compound  symmetry  system  method  remark  result
Ti₂Ag  #139  r²SCAN geometry  PBEsol + Boltzmann transport with a constant mean free path  the same calculation in r2SCAN missed its lab check  295 K ordinary Hall coeff. (low field, B along a, − for electrons, + for holes) 0.892 ×10⁻¹⁰ m³/C; ordinary part of the weak-field Hall coefficient at 295 K for H//c (R_H < 0 if electron-like) 1.31 ×10⁻¹⁰ m³/C; low-field ordinary Hall constant at 295 K, averaged over field directions (positive if hole-like) 1.03 ×10⁻¹⁰ m³/C
partially I-substituted Si(100)-(2×1):H (one H per dimer atom, 5.1 H nm⁻² exchanged for I)  -  reaction H(surface) + 1/2 I2(g) → I(surface) + 1/2 H2(g), in-plane supercell area: 1.18 nm2  r2SCAN+rVV10  this method missed its lab check on metals  mean differential reaction energy over the range from zero to this coverage -0.94 eV
amorphous InGaZnO₄ capped with amorphous HfO₂  -  O atom (bonded to 3 In at 2.08 to 2.29 Å; 2.6 Å from the defect's centre; 4.2 Å into the amorphous InGaZnO4 from the interface) at an O vacancy (charge 0; 5.2 Å into the amorphous InGaZnO4 from the interface) in a stack  PBEsol ΔSCF on HSE06 geometries  atoms' shifts narrowly missed their lab check; one small model of the interface  oxygen 1s binding energy minus its average over the interior of the amorphous InGaZnO₄ lacking the defect -0.64 eV; initial-state (IS) core-level shift ΔE_IS of O 1s, with the mean binding energy inside the defect-free amorphous InGaZnO₄ taken as zero -0.22 eV; total minus initial-state O 1s BE shift, both measured from the mean line inside the amorphous InGaZnO₄ with the defect absent -0.42 eV
Ru growth on Ru(101̄1) by thermal ALD, half-cycle A: Ru(tmm)(CO)₃, half-cycle B: CH₃OH  -  doses: 10 Pa for 2 s then 100 Pa for 10 s, with 5 s purges, tmm: trimethylenemethane  a mean-field microkinetic model on RPBE//rev-vdW-DF2 (worse than guessing on published processes)  this model missed its lab check; the model has no sink for the precursor's carbon, so any that stays limits growth; no growth of Ru, with solid C favoured; that may be false, as this functional puts deposition too far uphill  net per-cycle Ru growth at 100 °C 0.00 atoms/nm²; net per-cycle Ru growth at 200 °C 0.00 atoms/nm²; net per-cycle Ru growth at 300 °C 0.00 atoms/nm²; net per-cycle Ru growth at 400 °C 0.00 atoms/nm²
amorphous mixed oxide of indium, gallium and zinc in the atomic proportions 10:1:1  -  O atom (bonded to 4 In at 2.10 to 2.19 Å), defect-free quenched configuration #3  r2SCAN with semicore states  such values missed their lab check; a learned potential made the glass  ¹⁷O quadrupole coupling constant (C_Q) -1.91 MHz
amorphous In-Zn oxide (In:Zn = 1:1)  -  O atom (bonded to 3 In and 1 Zn; 3.74 Å from the defect) at an O vacancy (charge 0; the missing O was bonded to 2 In and 3 Zn; nearest metals Zn at 1.7 Å, In at 2.0 Å, Zn at 2.2 Å, Zn at 2.6 Å and In at 2.6 Å)  HSE06 on r2SCAN geometries  such values missed their lab check; a learned potential made the glass; the sign means little, as η is near 1  ¹⁷O quadrupole coupling constant (C_Q) 2.42 MHz
formation of dissolved [Ni(C₄H₂O₄)(H₂O)₅] from [Ni(H₂O)₆]²⁺ and C₄H₂O₄²⁻ in water with release of H₂O  -  ligand, in any protonation state: maleate  LC-ωPBE-D3(BJ)/SMD//B3LYP-D4 with no outer waters  the same calculation in ωB97M-V/SMD missed its lab check; the method's mean absolute error on like measurements is 8.8 log units  base-10 logarithm of the binding constant K at 25 °C 12.0
clean RuAl(110) surface with an adsorbed Mo_4 cluster  -  lowest-energy 3D or upright configuration  DFT (PBEsol)  -  shortest Mo-Mo distance in the cluster 2.28 Å; distance to the nearest surface Ru atom 2.41 Å; cluster charge by Bader (QTAIM) partitioning 0.07 e; total Hirshfeld spin moment of the cluster 0.0 Bohr magnetons; energy to detach the cluster from the support with its shape held frozen (positive if bound) 12.12 eV
IGZO  #10  interstitial H atom, Ga and Zn ordered in rows, charge +1, C1 but nearly Cs symmetry, local vibrational mode: the highest of 3, mainly a stretch of O-H  r2SCAN meta-GGA  -  anharmonic fundamental frequency in the independent-mode approximation 3488 cm^-1; first overtone ν_02 (anharmonic) 6807 cm^-1; anharmonically corrected fundamental band position after H-to-D exchange 2566 cm^-1; ν(H)/ν(D) (anharmonic) 1.359; anharmonic frequency shift relative to the harmonic value -4.5 %
(0001)-oriented α-Al₂O₃ with a hydroxylated surface (5.1 terminal and 5.1 bridging OH sites/nm²)  -  band of the Al-O stretch of OH bonded to Al (mixed with the motion of the slab's own bonds; 7 modes per cell), slab model with a cell area of 1.4 nm²  r2SCAN+rVV10  -  d_avg of the bonds involved in the stretching mode 1.703 Å; axial component of the bond's Cartesian interatomic force constant 23.4 eV/Å²; contribution of the assigned motion to the band 74 %
elementary step cyclo[CH₂CH₂CH₂CH₂CH₂]* → cyclo[CH₂CH₂CH₂CH₂CH]* + H* on the Co(0001) surface  -  -  RPBE//rev-vdW-DF2  the reactant is unbound in this method, so this means little  activation energy (E_a) relative to the adsorbed reactant state 1.15 eV
aqueous cleavage of the Si-H bond of Si(SiH3)3-H (a cluster model of silicon) by F⁻ with NH4⁺  -  1 M pre-complexed etchant, +3 explicit H2O, associative route  PBE0-D3(BJ)/SMD//B3LYP-D4  this method missed its lab check  Gibbs free energy barrier at 25 °C (largest rise from the reactants or any preceding minimum) 97.4 kJ mol⁻¹; decadic logarithm of the Eyring–Polanyi rate per bond in s⁻¹ at 25 °C with the pre-formed etchant complex at 1 mol dm⁻³ -4.3
aqueous cleavage of the Ge-O bond of GeH(GeH3)2-OH (a cluster model of germanium) by F⁻  -  with 3 extra explicit water molecules and 1 M etchant, via an associative route  r2SCAN-D4/SMD//B3LYP-D4  this method missed its lab check  Gibbs free energy of the reactant complex relative to the separated reactants at 25 °C 20.7 kJ mol⁻¹; Gibbs free energy at 25 °C of adduct intermediate Int1 referenced to the infinitely separated reactants 43.7 kJ mol⁻¹; Gibbs free energy change from the separated reactants to the second intermediate, an adduct, at 25 °C 71.2 kJ mol⁻¹; relative free energy of the product complex (PC) at 25 °C, with the sum of the isolated reactants set to zero 43.9 kJ mol⁻¹
bare, unpassivated (100) MgO  -  Si atom (bonded to N and 3 C) of intact adsorbed SiMe3(NMe2), adsorbate coverage of 0.71 per nm²  r2SCAN+rVV10  -  d(Si–N) 1.78 Å; d_min(Si–C) 1.87 Å; longest Si-C bond distance 1.88 Å; height h above the top non-H atom of the adsorbate-free slab 3.4 Å
Zn-Hf co-doped wurtzite Al₀.₇₅Sc₀.₂₅N with 4.17% Zn and 4.17% Hf on the cation sites  -  zero stress, one Al₃₂Sc₁₂Hf₂Zn₂N₄₈ special quasirandom structure (SQS), single-domain  r2SCAN+rVV10  -  frozen-ion piezoelectric constant e33 -0.53 C m⁻²; piezoelectric tensor component e33, internal-displacement contribution 2.87 C m⁻²; clamped-ion elastic stiffness C33 379 GPa
Cu₂O(100) with a bridging OH density of 5.6 nm⁻², as a model of the native oxide on Cu  -  reaction OH* + BuPO3H2 → O2P(OH)Bu* + H2O (BuPO3H2 = butylphosphonic acid), 1.43 nm² periodic slab model  r2SCAN+rVV10  this method missed its lab check on barriers  E_a from the adsorbed state 0.50 eV; energy of the transition state with respect to the separated reactants -1.17 eV